Relaxed structures from a DFT study of Zr on Si's site at the perfect screw dislocation in Si (Fd-3m)

They can include metastable forms and reference structures, such as a clean host or a free molecule. Learned potentials proposed many of the starting structures, and made any amorphous part.

The defect in the dipole's cell (Si575Zr), relaxed in r2SCAN:
576
Lattice="20.3435 -18.8596 1.9249 19.8426 18.8596 -1.9245 0 0 15.3992" pbc="T T T"
Si 28.893 9.806 -0.956
Si 13.28 8.98 -0.7
Si 26.662 9.056 -0.736
Si 13.277 6.622 -0.632
Si 15.504 9.776 -0.554
Si 24.414 13.006 -0.574
Si 17.763 5.876 -0.465
Si 24.442 5.918 -0.539
Si 19.982 6.682 -0.455
Si 19.974 9.039 -0.494
Si 22.197 9.842 -0.537
Si 15.504 12.133 -0.518
Si 22.191 12.201 -0.482
Si 17.722 12.935 -0.44
Si 17.79 3.522 -0.326
Si 17.702 15.29 -0.304
Si 19.913 16.105 -0.283
Si 13.567 -0.452 0.047
Si 15.731 0.364 -0.034
Si 39.046 0.387 0.014
Si 19.842 18.456 -0.035
Si 5.596 0.444 0.084
Si 32.42 0.275 0.256
Si 24.658 -3.501 0.386
Si 13.502 -2.812 0.358
Si 5.488 2.789 0.36
Si 34.537 3.493 0.415
Si 26.888 -2.708 0.523
Si 11.318 -3.704 0.645
Si 28.904 0.302 0.566
Si 32.331 2.653 0.589
Si 7.719 3.517 0.607
Si 11.307 -6.024 0.72
Si 7.713 5.894 0.699
Si 29.159 -6.623 0.815
Si 30.018 6.642 0.845
Si 30.022 9.009 0.918
Si 9.056 -6.692 1.045
Si 9.927 6.668 1.041
Si 9.927 9.035 0.955
Si 31.354 -5.786 1.139
Si 31.317 -3.37 1.143
Si 27.781 5.913 1.127
Si 27.769 3.563 1.201
Si 12.156 9.799 1.168
Si 25.548 9.843 1.23
Si 12.202 2.68 1.346
Si 14.408 5.847 1.337
Si 25.547 12.209 1.299
Si 6.763 -2.666 1.381
Si 16.632 6.646 1.434
Si 23.325 6.702 1.396
Si 16.627 9.002 1.386
Si 23.32 9.06 1.369
Si 18.848 9.806 1.43
Si 14.382 12.909 1.399
Si 4.546 -3.489 1.504
Si 25.559 2.763 1.52
Si 14.423 3.489 1.486
Si 21.104 5.902 1.476
Si 18.84 12.161 1.477
Si 21.058 12.967 1.467
Si 33.585 -2.807 1.55
Si 10.283 -0.549 1.604
Si 18.913 2.735 1.632
Si 21.126 3.545 1.606
Si 21.031 15.321 1.612
Si 25.505 0.414 1.845
Si 16.778 -0.431 1.948
Si 23.336 -0.391 1.913
Si 2.192 0.416 1.912
Si 12.402 0.356 1.881
Si 18.985 0.384 1.894
Si 33.642 -0.487 2.013
Si 6.675 -0.339 2.031
Si 35.803 0.377 1.984
Si 19.158 -16.121 2.192
Si 21.37 -15.305 2.208
Si 21.281 -3.541 2.202
Si 16.83 -2.785 2.181
Si 23.493 -2.73 2.245
Si 21.351 -12.949 2.335
Si 19.092 -6.698 2.336
Si 21.31 -5.893 2.343
Si 14.618 -3.591 2.288
Si 35.672 2.719 2.29
Si 4.362 3.576 2.287
Si 16.892 -12.212 2.382
Si 23.569 -12.144 2.407
Si 16.881 -9.856 2.427
Si 23.571 -9.785 2.437
Si 19.102 -9.053 2.381
Si 14.63 -5.947 2.42
Si 14.669 -13.01 2.479
Si 25.798 -6.62 2.507
Si 10.154 -2.774 2.512
Si 12.413 -9.1 2.625
Si 25.79 -8.975 2.572
Si 12.415 -6.749 2.631
Si 28.056 -3.484 2.573
Si 31.154 3.49 2.594
Si 28.036 -5.851 2.691
Si 8.812 2.871 2.654
Si 31.153 5.851 2.712
Si 8.708 0.564 2.933
Si 28.895 9.816 2.896
Si 7.936 -5.871 3.036
Si 28.765 0.547 2.981
Si 11.058 5.857 3.034
Si 32.496 -6.698 3.066
Si 28.906 2.861 3.094
Si 26.67 6.68 3.113
Si 13.276 9.006 3.141
Si 26.669 9.046 3.12
Si 7.946 -3.5 3.157
Si 30.274 -2.748 3.18
Si 11.06 3.489 3.178
Si 13.282 6.643 3.215
Si 24.44 5.921 3.315
Si 15.506 9.777 3.296
Si 22.193 9.836 3.309
Si 15.502 12.131 3.332
Si 24.41 12.995 3.264
Si 24.451 3.568 3.441
Si 17.755 5.87 3.383
Si 19.976 6.676 3.391
Si 19.971 9.033 3.353
Si 22.188 12.194 3.365
Si 17.72 12.936 3.412
Si 34.717 -3.6 3.462
Si 3.396 -2.72 3.487
Si 15.56 2.702 3.47
Si 17.778 3.513 3.519
Si 36.93 -2.786 3.565
Si 22.239 2.763 3.552
Si 17.699 15.292 3.551
Si 19.91 16.105 3.574
Si 3.238 -0.379 3.828
Si 20.089 -0.405 3.848
Si 26.717 -0.356 3.759
Si 36.93 -0.435 3.849
Si 15.602 0.358 3.824
Si 22.275 0.414 3.817
Si 13.378 -0.458 3.928
Si 5.404 0.436 3.902
Si 32.519 0.362 3.949
Si 39.119 0.386 3.872
Si 19.853 18.454 3.862
Si 22.495 -16.093 4.107
Si 17.949 -3.569 4.122
Si 20.159 -2.756 4.096
Si 18.044 -15.335 4.154
Si 24.632 -3.494 4.235
Si 13.489 -2.804 4.207
Si 30.403 -0.566 4.192
Si 5.472 2.795 4.213
Si 18.017 -12.98 4.286
Si 24.689 -12.929 4.335
Si 20.236 -12.175 4.272
Si 20.225 -9.819 4.309
Si 22.447 -9.016 4.348
Si 15.755 -6.726 4.333
Si 22.438 -6.659 4.294
Si 17.973 -5.924 4.254
Si 34.531 3.495 4.274
Si 13.542 -12.239 4.448
Si 15.759 -9.083 4.368
Si 24.66 -5.854 4.388
Si 26.852 -2.682 4.353
Si 32.311 2.69 4.421
Si 26.912 -12.146 4.503
Si 13.54 -9.887 4.507
Si 26.913 -9.791 4.513
Si 11.258 -3.529 4.458
Si 7.657 3.686 4.494
Si 11.266 -5.905 4.555
Si 7.669 6.005 4.566
Si 29.15 -6.683 4.68
Si 30.017 6.656 4.696
Si 29.142 -9.04 4.757
Si 9.93 9.024 4.813
Si 30.021 9.017 4.768
Si 9.052 -6.677 4.9
Si 9.922 6.668 4.889
Si 31.404 -6.017 5
Si 27.793 5.904 5.018
Si 31.415 -3.698 5.054
Si 27.787 3.543 5.103
Si 12.165 9.762 5.051
Si 25.538 9.855 5.071
Si 25.535 12.213 5.147
Si 6.772 -2.698 5.203
Si 12.212 2.653 5.225
Si 14.404 5.843 5.187
Si 23.316 6.706 5.245
Si 16.626 8.999 5.238
Si 23.315 9.062 5.218
Si 4.551 -3.506 5.343
Si 14.431 3.478 5.342
Si 21.097 5.906 5.324
Si 16.631 6.641 5.287
Si 18.849 9.804 5.281
Si 18.843 12.162 5.328
Si 14.386 12.902 5.254
Si 21.064 12.969 5.317
Si 33.599 -2.818 5.393
Si 25.566 2.786 5.372
Si 8.687 0.533 5.455
Si 18.903 2.737 5.478
Si 21.115 3.551 5.454
Si 21.039 15.326 5.461
Si 6.568 -0.373 5.737
Si 18.961 0.385 5.723
Si 25.623 0.44 5.666
Si 33.67 -0.465 5.77
Si 16.772 -0.433 5.753
Si 23.416 -0.377 5.755
Si 2.209 0.414 5.824
Si 35.834 0.359 5.808
Si 12.3 0.326 5.875
Si 19.173 -16.123 6.041
Si 16.823 -2.783 6.023
Si 21.382 -15.312 6.057
Si 14.614 -3.593 6.134
Si 21.281 -3.533 6.056
Si 23.494 -2.719 6.102
Si 35.681 2.701 6.129
Si 4.359 3.574 6.146
Si 21.359 -12.956 6.186
Si 16.89 -12.208 6.233
Si 19.102 -9.049 6.234
Si 19.092 -6.694 6.19
Si 21.31 -5.888 6.196
Si 14.669 -13.01 6.335
Si 23.576 -12.154 6.259
Si 16.881 -9.852 6.279
Si 23.567 -9.798 6.288
Si 14.632 -5.948 6.261
Si 12.409 -9.088 6.449
Si 25.793 -9.017 6.417
Si 12.409 -6.731 6.434
Si 25.784 -6.657 6.351
Si 28 -3.514 6.39
Si 8.82 2.757 6.363
Si 31.124 3.482 6.447
Si 28.01 -5.878 6.534
Si 10.164 -2.884 6.505
Si 31.139 5.85 6.559
Si 30.36 -0.597 6.678
Si 28.892 9.814 6.747
Si 10.266 -0.577 6.781
Si 7.92 -5.869 6.893
Si 30.252 -2.908 6.897
Si 11.041 5.851 6.883
Si 26.647 6.733 6.947
Si 32.514 -6.753 6.976
Si 7.917 -3.502 7.035
Si 28.895 2.78 7.023
Si 11.028 3.482 7.003
Si 13.28 8.976 7.01
Si 26.655 9.078 6.962
Si 13.277 6.619 7.073
Si 15.504 9.773 7.149
Si 24.416 13.001 7.122
Si 17.763 5.876 7.236
Si 24.434 5.931 7.162
Si 19.983 6.681 7.246
Si 19.975 9.038 7.206
Si 22.198 9.841 7.162
Si 15.502 12.13 7.188
Si 22.192 12.199 7.218
Si 34.717 -3.605 7.31
Si 3.414 -2.722 7.332
Si 15.579 2.711 7.33
Si 24.441 3.578 7.289
Si 17.72 12.934 7.264
Si 36.923 -2.789 7.423
Si 22.231 2.768 7.396
Si 17.792 3.523 7.377
Si 17.697 15.289 7.403
Si 19.908 16.103 7.421
Si 32.377 0.306 7.626
Si 22.262 0.416 7.633
Si 3.372 -0.379 7.699
Si 13.57 -0.45 7.748
Si 20.063 -0.403 7.682
Si 26.618 -0.385 7.677
Si 36.874 -0.442 7.717
Si 15.734 0.368 7.67
Si 39.062 0.382 7.733
Si 19.832 18.454 7.688
Si 5.596 0.441 7.791
Si 20.15 -2.753 7.945
Si 28.723 0.56 7.871
Si 22.491 -16.092 7.972
Si 18.046 -15.339 7.999
Si 17.94 -3.564 7.97
Si 18.018 -12.985 8.132
Si 20.235 -12.179 8.118
Si 22.434 -6.665 8.144
Si 17.966 -5.92 8.105
Si 24.63 -3.509 8.081
Si 13.505 -2.81 8.059
Si 5.486 2.786 8.064
Si 34.52 3.467 8.105
Si 24.691 -12.931 8.197
Si 20.224 -9.824 8.157
Si 15.754 -9.081 8.219
Si 22.444 -9.021 8.197
Si 15.747 -6.724 8.185
Si 24.655 -5.867 8.233
Si 26.848 -2.707 8.214
Si 32.301 2.64 8.227
Si 13.527 -12.228 8.295
Si 11.32 -3.701 8.345
Si 7.718 3.513 8.31
Si 26.905 -12.131 8.403
Si 13.526 -9.864 8.353
Si 26.907 -9.782 8.392
Si 11.308 -6.02 8.42
Si 7.711 5.888 8.403
Si 29.141 -6.682 8.527
Si 30.016 6.665 8.548
Si 29.142 -9.041 8.61
Si 30.025 9.025 8.622
Si 9.057 -6.687 8.745
Si 9.926 6.66 8.747
Si 9.925 9.025 8.668
Si 31.373 -5.956 8.851
Si 31.371 -3.608 8.895
Si 27.746 3.687 8.912
Si 27.761 6.005 8.852
Si 12.157 9.779 8.894
Si 25.546 9.852 8.935
Si 12.203 2.682 9.048
Si 14.408 5.851 9.043
Si 25.546 12.214 9.001
Si 6.765 -2.668 9.081
Si 16.633 6.646 9.137
Si 23.323 6.707 9.102
Si 16.627 9.002 9.09
Si 23.32 9.064 9.072
Si 18.848 9.805 9.132
Si 14.376 12.913 9.102
Si 4.547 -3.493 9.202
Si 33.579 -2.835 9.235
Si 25.562 2.796 9.211
Si 14.424 3.492 9.19
Si 21.104 5.903 9.18
Si 18.84 12.161 9.18
Si 21.059 12.965 9.168
Si 10.285 -0.548 9.303
Si 18.916 2.736 9.337
Si 21.129 3.547 9.314
Si 21.03 15.32 9.313
Si 25.48 0.44 9.523
Si 33.471 -0.496 9.552
Si 23.321 -0.381 9.606
Si 35.688 0.343 9.645
Si 2.185 0.414 9.625
Si 12.404 0.357 9.582
Si 18.988 0.386 9.609
Si 16.78 -0.428 9.656
Si 6.678 -0.341 9.734
Si 19.157 -16.125 9.896
Si 21.368 -15.308 9.912
Si 21.277 -3.539 9.903
Si 16.832 -2.782 9.885
Si 23.486 -2.721 9.945
Si 21.348 -12.953 10.038
Si 19.09 -6.7 10.037
Si 21.308 -5.893 10.046
Si 14.62 -3.588 9.99
Si 35.645 2.689 9.98
Si 4.36 3.576 9.99
Si 16.883 -12.222 10.079
Si 23.565 -12.15 10.11
Si 16.877 -9.863 10.126
Si 23.563 -9.794 10.139
Si 19.099 -9.057 10.082
Si 14.633 -5.943 10.121
Si 14.66 -13.028 10.17
Si 25.781 -6.638 10.205
Si 28.009 -3.523 10.249
Si 10.155 -2.772 10.213
Si 12.416 -9.091 10.326
Si 25.781 -8.989 10.273
Si 12.418 -6.742 10.332
Si 28.774 0.564 10.324
Si 31.149 3.474 10.259
Si 28.014 -5.881 10.388
Si 8.813 2.87 10.356
Si 31.158 5.84 10.396
Si 8.711 0.564 10.634
Si 28.897 9.823 10.602
Si 7.937 -5.869 10.738
Si 28.907 2.849 10.737
Si 11.059 5.856 10.74
Si 32.497 -6.726 10.819
Si 30.251 -2.897 10.795
Si 26.662 6.719 10.837
Si 26.665 9.074 10.836
Si 7.948 -3.5 10.858
Si 11.061 3.489 10.881
Si 13.282 6.644 10.927
Si 13.275 9.008 10.865
Si 24.443 5.929 11.022
Si 15.505 9.782 10.998
Si 22.194 9.836 11.012
Si 15.498 12.138 11.036
Si 24.411 12.995 10.967
Si 24.467 3.574 11.147
Si 17.756 5.87 11.085
Si 19.977 6.677 11.094
Si 19.972 9.033 11.055
Si 22.189 12.194 11.066
Si 17.717 12.94 11.112
Si 34.701 -3.592 11.17
Si 3.397 -2.722 11.187
Si 15.563 2.701 11.172
Si 17.78 3.514 11.222
Si 36.911 -2.785 11.269
Si 22.254 2.766 11.258
Si 17.693 15.297 11.25
Si 19.904 16.107 11.272
Si 26.784 -0.329 11.364
Si 30.248 -0.703 11.533
Si 3.243 -0.381 11.531
Si 36.822 -0.436 11.545
Si 15.603 0.359 11.529
Si 22.309 0.417 11.536
Si 19.83 18.458 11.546
Si 13.379 -0.457 11.63
Si 20.113 -0.4 11.561
Si 32.404 0.279 11.586
Si 5.407 0.437 11.604
Si 39.046 0.38 11.571
Si 22.493 -16.095 11.811
Si 17.955 -3.568 11.824
Si 20.167 -2.753 11.801
Si 18.023 -15.351 11.853
Si 24.652 -3.474 11.924
Si 13.49 -2.802 11.908
Si 5.474 2.797 11.914
Si 18.007 -12.993 11.983
Si 24.689 -12.929 12.037
Si 20.228 -12.18 11.972
Si 20.224 -9.822 12.01
Si 22.447 -9.012 12.049
Si 15.757 -6.727 12.033
Si 22.445 -6.652 11.995
Si 17.975 -5.923 11.956
Si 26.873 -2.644 12.039
Si 34.506 3.458 11.973
Si 13.541 -12.244 12.138
Si 15.759 -9.084 12.067
Si 24.668 -5.837 12.086
Si 32.272 2.632 12.094
Si 26.911 -12.143 12.206
Si 13.542 -9.89 12.204
Si 26.913 -9.787 12.216
Si 11.259 -3.526 12.159
Si 7.659 3.69 12.195
Si 11.267 -5.901 12.256
Si 7.672 6.01 12.267
Si 29.143 -6.669 12.387
Si 30.027 6.643 12.385
Si 29.139 -9.029 12.461
Si 9.93 9.039 12.515
Si 30.027 9.009 12.467
Si 9.054 -6.672 12.604
Si 9.923 6.679 12.591
Si 31.378 -5.961 12.722
Si 27.808 5.887 12.707
Si 31.342 -3.626 12.807
Si 27.83 3.516 12.783
Si 12.155 9.802 12.761
Si 25.536 9.862 12.786
Si 6.773 -2.697 12.902
Si 12.212 2.652 12.925
Si 14.407 5.838 12.889
Si 16.627 9.001 12.937
Si 23.315 9.062 12.922
Si 25.534 12.218 12.856
Si 4.553 -3.506 13.043
Si 14.431 3.474 13.042
Si 21.099 5.905 13.027
Si 16.631 6.643 12.986
Si 23.318 6.705 12.95
Si 18.85 9.806 12.98
Si 18.844 12.163 13.025
Si 14.38 12.916 12.955
Si 21.065 12.971 13.015
Si 33.559 -2.827 13.099
Si 25.603 2.782 13.072
Si 8.69 0.534 13.155
Si 18.909 2.736 13.179
Si 21.122 3.55 13.156
Si 21.04 15.328 13.157
Si 6.572 -0.372 13.436
Si 18.97 0.384 13.427
Si 25.757 0.441 13.357
Si 33.503 -0.48 13.519
Si 16.779 -0.434 13.455
Si 23.509 -0.367 13.461
Si 2.195 0.416 13.513
Si 35.705 0.359 13.522
Si 12.298 0.325 13.575
Si 19.159 -16.127 13.74
Si 16.826 -2.784 13.723
Si 21.374 -15.312 13.756
Si 14.615 -3.594 13.834
Si 21.301 -3.526 13.757
Si 23.522 -2.713 13.802
Si 35.66 2.702 13.837
Si 4.36 3.581 13.843
Si 21.358 -12.953 13.885
Si 16.877 -12.224 13.93
Si 19.099 -9.053 13.934
Si 19.096 -6.694 13.89
Si 21.317 -5.884 13.897
Zr 30.535 0.406 13.947
Si 14.652 -13.034 14.026
Si 23.579 -12.142 13.958
Si 16.876 -9.862 13.978
Si 23.579 -9.781 13.987
Si 25.817 -6.608 14.049
Si 14.633 -5.949 13.961
Si 12.411 -9.09 14.146
Si 25.808 -8.982 14.115
Si 12.41 -6.733 14.133
Si 28.093 -3.386 14.07
Si 8.822 2.758 14.061
Si 28.043 -5.78 14.229
Si 10.163 -2.883 14.205
Si 31.143 3.466 14.174
Si 31.151 5.846 14.252
Si 30.267 -2.391 14.503
Si 10.265 -0.577 14.482
Si 7.92 -5.867 14.595
Si 11.042 5.853 14.58
Si 26.662 6.702 14.644
Si 32.491 -6.697 14.694
Si 7.917 -3.5 14.736
Si 28.941 2.657 14.684
Si 11.029 3.484 14.702
Si 34.707 -3.591 15.015
Si 3.415 -2.72 15.029
Si 15.579 2.707 15.027
Si 24.458 3.562 14.987
Si 36.916 -2.784 15.122
Si 22.243 2.763 15.095
Si 22.302 0.41 15.325
Si 3.371 -0.376 15.386
Si 20.089 -0.403 15.377
Si 26.726 -0.379 15.436
Si 36.85 -0.434 15.394
Si 20.159 -2.753 15.642
Si 22.491 -16.089 15.667
Si 18.034 -15.345 15.697
Si 17.945 -3.563 15.668
Si 18.011 -12.989 15.83
Si 20.231 -12.18 15.815
Si 22.444 -6.66 15.843
Si 17.967 -5.92 15.804
Si 24.696 -12.921 15.894
Si 20.226 -9.824 15.855
Si 15.754 -9.083 15.917
Si 22.448 -9.017 15.895
Si 15.748 -6.725 15.883
Si 24.668 -5.857 15.933
Si 13.537 -12.234 15.993
Si 26.91 -12.112 16.1
Si 13.527 -9.868 16.051
Si 26.919 -9.757 16.088
Si 29.152 -8.997 16.304
